DFT results

K3 Np2 S6 Ti1 (C2/m)
functional: r2SCAN meta-GGA
conduction-band effective mass: 0.61 mₑ

Cu1 Dy1 Pb1 Se3 (Pnma)
functional: r2SCAN meta-GGA
conduction-band effective mass: 0.62 mₑ

La1 Li2 N4 Tc1 (Pmn2<sub>1</sub>)
functional: r2SCAN meta-GGA
conduction-band effective mass: 2.70 mₑ

Ge2 O7 Ta2 (Cmc2<sub>1</sub>)
functional: r2SCAN meta-GGA
conduction-band effective mass: 0.96 mₑ

lead titanate (R-3)
functional: r2SCAN meta-GGA
conduction-band effective mass: 1.10 mₑ

Au1 N2 Te1 (P-1)
functional: r²SCAN+rVV10
conduction-band effective mass: 0.76 mₑ

Ge1 I3 Tl1 (Pnma)
functional: r²SCAN+rVV10
conduction-band effective mass: 0.36 mₑ

Na2MnNp2S6 (C2/m)
functional: r2SCAN meta-GGA
conduction-band effective mass: 30.00 mₑ

Co1 Cr2 S1 Se3 (Cm)
functional: r2SCAN meta-GGA
conduction-band effective mass: 7.00 mₑ

Rb3Ac2US6 (C2/m)
functional: r²SCAN+rVV10
conduction-band effective mass: 0.53 mₑ

Zr3TiF15 (C2/c)
functional: r²SCAN+U
conduction-band effective mass: 9.90 mₑ

Ag2 Ba1 O4 (I4<sub>1</sub>/a)
functional: r2SCAN meta-GGA
conduction-band effective mass: 9.70 mₑ

C8H8Cl2N4Pd (P-1)
functional: r²SCAN+rVV10
conduction-band effective mass: 2.90 mₑ

Au1 F6 Hf1 (I4/mmm)
functional: r2SCAN meta-GGA
conduction-band effective mass: 1.20 mₑ

CrSO4 (Cmcm)
functional: r²SCAN+U
conduction-band effective mass: 1.20 mₑ

Th2NBr3 (C2/m)
functional: r²SCAN+rVV10
conduction-band effective mass: 3.00 mₑ